Within r2SCAN+rVV10, dual cation-doped m-Hf0.5Zr0.5O2 (P21/c) with Gd on 6.25% and Si on 3.12% of cation sites and charge-compensating vacancies on 1.56% of O sites (σ = 0, single SQS configuration, Zr15Hf14Gd2SiO63) is found to have an ε_r^S (static, mean) of 18.3, a lowest principal low-frequency permittivity at constant strain, electronic plus ionic of 15.7, a second-largest principal static permittivity at constant strain of 18.7 and a largest principal static ε_r at constant strain of 20.6.
Within r²SCAN, polar orthorhombic (Pca21) Hf0.25Zr0.75O2 with Ga on 12.5% of the cation sites and compensating vacancies on 3.12% of the O sites (stress-free, one quasi-random Zr21Hf7Ga4O62 cell) (remark: the polar phase is strongly distorted) is found to have an ε_r^S (static, mean) of 27.8, a static dielectric constant along the long a axis at fixed strain of 20.6, a constant-strain static dielectric constant, b-axis component of 28.3 and an ε_cc(0) at fixed strain, c being the polar axis of 34.4.
Within LDA, polar orthorhombic (Pca21) Hf0.5Zr0.5O2 with Tb on 6.25% of the cation sites and compensating vacancies on 1.56% of the O sites (σ = 0, single SQS configuration, Hf15Zr15Tb2O63) is found to have an ε_r^S (static, mean) of 22.9, a static dielectric constant along the long a axis at fixed strain of 20.0, a constant-strain static dielectric constant, b-axis component of 24.5 and an ε_cc(0) at fixed strain, c being the polar axis of 24.3.
Within LDA, P42/nmc HfO2 containing 6.25 cation% Y, 3.12 cation% Ce and compensating vacancies on 1.56% of O sites (σ = 0, single SQS configuration, Hf29Y2CeO63) (remark: the same calculation in r2SCAN+rVV10 missed its lab check; linear only in small fields) is found to have an ε_r^S (static, mean) of 38.2, a lowest principal low-frequency permittivity at constant strain, electronic plus ionic of 22.8, a second-largest principal static permittivity at constant strain of 40.6 and a largest principal static ε_r at constant strain of 51.2.
Within r2SCAN+rVV10, (Ba, W)-codoped t-Hf0.5Zr0.5O2 (P42/nmc) with dopants on 6.25% and 6.25% of cation sites, respectively (σ = 0, single SQS configuration, Hf14Zr14Ba2W2O64) (remark: this method missed its lab check; the tetragonal cell is distorted, and is tetragonal only on average) is found to have an ε_r^S (static, mean) of 38.1, a lowest principal low-frequency permittivity at constant strain, electronic plus ionic of 24.3, a second-largest principal static permittivity at constant strain of 37.4 and a largest principal static ε_r at constant strain of 52.8.
perovskite-type SrTiO3 in which calcium replaces 6 of the strontium atoms and zirconium replaces 6 of the titanium atoms in 8 formula units (constant-strain, single-domain values at 0 K for one stress-free quasirandom P1 structure, pseudocubic axes ordered a ≤ b ≤ c) was studied in LDA (remark: the same calculation in r2SCAN+rVV10 missed its lab check; the perovskite cell's tilts and polarity may come from its cation order; the cell is polar, so this may be a frozen ferroelectric's response; omits the quantum motion that keeps real SrTiO3 non-polar), where its average total (electronic + ionic) dielectric constant equals 49.7, its static relative permittivity along the a axis equals 73.3, its static permittivity in the b direction equals 44.2 and its c-axis static dielectric constant equals 31.4.
perovskite-phase CaTiO3 with 1 indium and 1 tantalum co-substituted for titanium in every 8 formula units (minimum-energy configuration among those sampled, fully optimized, P1 symmetry, a ≤ b ≤ c in pseudocubic notation, monodomain, clamped-cell response at 0 K) was studied in PBEsol (remark: the same calculation in r2SCAN+rVV10 missed its lab check; the cell is polar, so this may be a frozen ferroelectric's response; r2SCAN+rVV10 overestimates undoped CaTiO3's permittivity), where its average total (electronic + ionic) dielectric constant equals 118, its static relative permittivity along the a axis equals 164, its static permittivity in the b direction equals 92.3 and its c-axis static dielectric constant equals 96.8.
a (111) superlattice of rock-salt MgO and ZnO (3 and 1 cation planes in turn, stress-free, space group R-3m, pseudocubic axes a ≤ b ≤ c, single domain at 0 K and fixed strain) was studied in r2SCAN+rVV10 with PBEsol's Born charges and ε∞ (remark: not checked against measurements; r2SCAN+rVV10 misses the rise in permittivity seen in real (Be,Mg)O films), where its average total (electronic + ionic) dielectric constant equals 12.0, its out-of-plane static dielectric constant equals 11.1, its static relative permittivity along the a axis equals 12.0, its static permittivity in the b direction equals 12.0 and its c-axis static dielectric constant equals 12.0.
(Ge, Sn)-codoped t-ZrO2 (P42/nmc) with dopants on 3.12% and 3.12% of cation sites, respectively (σ = 0, single SQS configuration, Zr30GeSnO64) was studied in r²SCAN (remark: the same calculation in r2SCAN+rVV10 missed its lab check), where its ε_r^S (static, mean) equals 50.4, its lowest principal low-frequency permittivity at constant strain, electronic plus ionic equals 18.4, its second-largest principal static permittivity at constant strain equals 63.9 and its largest principal static ε_r at constant strain equals 69.1.
(Ge, Ce)-codoped t-Hf0.5Zr0.5O2 (P42/nmc) with dopants on 3.12% and 3.12% of cation sites, respectively (σ = 0, single SQS configuration, Hf15Zr15GeCeO64) was studied in HSE06 (remark: the same calculation in r2SCAN+rVV10 missed its lab check; functionals disagree widely), where its ε_r^S (static, mean) equals 57.1, its lowest principal low-frequency permittivity at constant strain, electronic plus ionic equals 19.4, its second-largest principal static permittivity at constant strain equals 71.0 and its largest principal static ε_r at constant strain equals 81.0.
Within r2SCAN+rVV10 with PBEsol's Born charges and ε∞, Be-doped rock-salt MgO (8 Be replacing Mg in 16 formula units) (lowest-energy arrangement found, stress-free, space group I41/a, pseudocubic axes with a ≤ b ≤ c, single domain at 0 K, clamped strain) (remark: this method missed its lab check; the rock-salt cell is probably only metastable; the rock-salt cell is far from its ideal form; r2SCAN+rVV10 misses the rise in permittivity seen in real (Be,Mg)O films) is found to have an average total (electronic + ionic) dielectric constant of 8.62, a static relative permittivity along the a axis of 8.60, a static permittivity in the b direction of 8.63 and a c-axis static dielectric constant of 8.63.
monoclinic (P21/c) Hf0.25Zr0.75O2 with Mg on 6.25% of the cation sites and compensating vacancies on 3.12% of the O sites (stress-free, one quasi-random Zr23Hf7Mg2O62 cell) was studied in PBEsol, where its ε_r^S (static, mean) equals 19.1, its lowest principal low-frequency permittivity at constant strain, electronic plus ionic equals 16.5, its second-largest principal static permittivity at constant strain equals 19.9 and its largest principal static ε_r at constant strain equals 20.9.
monoclinic (P21/c) ZrO2 with Nd on 6.25% of the cation sites and compensating vacancies on 1.56% of the O sites (clamped to the polar phase's (001) plane at -2% biaxial strain, in its own lowest orientation, one quasi-random Zr30Nd2O63 cell) was studied in r²SCAN (remark: not checked against measurements), where its ε_r^S (static, mean) equals 19.7, its static ε_zz at fixed strain, z along the film normal, the long axis along z and the twofold axis normal to z equals 16.9, its tr(ε_∞)/3 equals 4.85, its lowest principal low-frequency permittivity at constant strain, electronic plus ionic equals 16.7, its second-largest principal static permittivity at constant strain equals 20.7 and its largest principal static ε_r at constant strain equals 21.7.
Within r2SCAN+rVV10, polar orthorhombic (Pca21) HfO2 with N on 3.12% of the anion sites and H on 3.12% of the anion sites (stress-free, Hf32O60N2H2 cell) is found to have an ε_r^S (static, mean) of 20.7, a static dielectric constant along the long a axis at fixed strain of 18.7, a constant-strain static dielectric constant, b-axis component of 21.7 and an ε_cc(0) at fixed strain, c being the polar axis of 21.8.
polar o-HfO2 co-doped with cation-site Al (6.25%) and anion-site H (3.12%) (σ = 0, single SQS configuration, Hf30Al2O62H2) was studied in LDA, where its ε_r^S (static, mean) equals 21.4, its static dielectric constant along the long a axis at fixed strain equals 18.5, its constant-strain static dielectric constant, b-axis component equals 23.5 and its ε_cc(0) at fixed strain, c being the polar axis equals 22.2.
TiO2:Al,Mo (rutile, 2 Al_Ti + 1 Mo_Ti in 8 f.u.) (lowest-energy ordering found, stress-free lattice, symmetry C2, ideal rutile axes chosen so that a ≤ b, single domain, mechanically clamped response at 0 K) was studied in PBEsol (remark: the same calculation in r2SCAN+rVV10 missed its lab check; functionals give different space groups; the cell is polar, so this may be a frozen ferroelectric's response; undoped rutile TiO2 comes out much too soft), where its average total (electronic + ionic) dielectric constant equals 106, its static relative permittivity along the a axis equals 125, its static permittivity in the b direction equals 125 and its c-axis static dielectric constant equals 68.4.
tetragonal P42/nmc HfO2 co-doped with V on 12.5% of cation sites and N on 6.25% of anion sites (σ = 0, single SQS configuration, Hf28V4O60N4) was studied in LDA (remark: the same calculation in r2SCAN+rVV10 missed its lab check; the tetragonal cell is distorted, and is tetragonal only on average), where its ε_r^S (static, mean) equals 31.7, its lowest principal low-frequency permittivity at constant strain, electronic plus ionic equals 20.0, its second-largest principal static permittivity at constant strain equals 35.5 and its largest principal static ε_r at constant strain equals 39.7.
Within r2SCAN+rVV10, polar o-phase Hf0.5Zr0.5O2 (Pca2_1) doped with Sr on 3.12% of cation sites, with 1.56% of the O sites vacant for charge compensation and a further 1.56% vacant uncompensated (σ = 0, single SQS configuration, Zr16Hf15SrO62) (remark: not checked against measurements) is found to have an ε_r^S (static, mean) of 24.1, a tr(ε_∞)/3 of 5.03, a static dielectric constant along the long a axis at fixed strain of 21.7, a constant-strain static dielectric constant, b-axis component of 25.4 and an ε_cc(0) at fixed strain, c being the polar axis of 25.4.
Within LDA, polar orthorhombic (Pca21) ZrO2 with La on 3.12% of the cation sites, Sc on 3.12% of the cation sites and compensating vacancies on 1.56% of the O sites (stress-free, one quasi-random Zr30LaScO63 cell) is found to have an ε_r^S (static, mean) of 25.1, a static dielectric constant along the long a axis at fixed strain of 21.7, a constant-strain static dielectric constant, b-axis component of 26.3 and an ε_cc(0) at fixed strain, c being the polar axis of 27.4.
anatase TiO2:Sb,Li (3 Sb and 1 Li at Ti sites, 16-formula-unit cell) (lowest-energy configuration found, relaxed to zero stress, space group C2, parent anatase axes with a ≤ b, single domain at 0 K and constant strain) was studied in LDA (remark: the same calculation in r2SCAN+rVV10 missed its lab check), where its average total (electronic + ionic) dielectric constant equals 29.0, its static relative permittivity along the a axis equals 33.6, its static permittivity in the b direction equals 33.6 and its c-axis static dielectric constant equals 19.9.
tetragonal (P42/nmc) ZrO2 with Sr on 6.25% of the cation sites and W on 6.25% of the cation sites (stress-free, one quasi-random Zr28Sr2W2O64 cell) was studied in LDA (remark: the same calculation in r2SCAN+rVV10 missed its lab check), where its ε_r^S (static, mean) equals 36.6, its lowest principal low-frequency permittivity at constant strain, electronic plus ionic equals 30.5, its second-largest principal static permittivity at constant strain equals 33.1 and its largest principal static ε_r at constant strain equals 46.3.
Within r2SCAN+rVV10, (Ca, Nb)-codoped t-HfO2 (P42/nmc) with dopants on 6.25% and 12.5% of cation sites, respectively (σ = 0, single SQS configuration, Hf26Nb4Ca2O64) (remark: this method missed its lab check; the tetragonal cell is distorted, and is tetragonal only on average; the cell is held, and may deform if free) is found to have an ε_r^S (static, mean) of 45.5, a lowest principal low-frequency permittivity at constant strain, electronic plus ionic of 17.9, a second-largest principal static permittivity at constant strain of 47.6 and a largest principal static ε_r at constant strain of 70.9.
Within PBEsol, (La, V)-codoped t-Hf0.5Zr0.5O2 (P42/nmc) with dopants on 9.38% and 9.38% of cation sites, respectively (σ = 0, single SQS configuration, Hf13Zr13La3V3O64) (remark: the same calculation in r2SCAN+rVV10 missed its lab check; the tetragonal cell is distorted, and is tetragonal only on average) is found to have an ε_r^S (static, mean) of 36.4, a lowest principal low-frequency permittivity at constant strain, electronic plus ionic of 26.2, a second-largest principal static permittivity at constant strain of 37.8 and a largest principal static ε_r at constant strain of 45.1.
tetragonal (P42/nmc) HfO2 with La on 12.5% of the cation sites and compensating vacancies on 3.12% of the O sites, with the dopants filling adjacent cation planes in turn, normal to the polar phase's b axis (stress-free, Hf28La4O62 cell) was studied in LDA (remark: the same calculation in r2SCAN+rVV10 missed its lab check; the tetragonal cell is distorted, and is tetragonal only on average), where its ε_r^S (static, mean) equals 28.9, its lowest principal low-frequency permittivity at constant strain, electronic plus ionic equals 27.1, its second-largest principal static permittivity at constant strain equals 28.0 and its largest principal static ε_r at constant strain equals 31.7.